[r2SCAN meta-GGA] Zr₃S (No. 63): average interband ε_2 from 800 to 2500 nm = 40.9, average C_abs/V of a small sphere in water (λ = 700–1350 nm) = 4.2 μm² per μm³, average C_abs/V of a small sphere in water (λ = 400–700 nm) = 13.6 μm² per μm³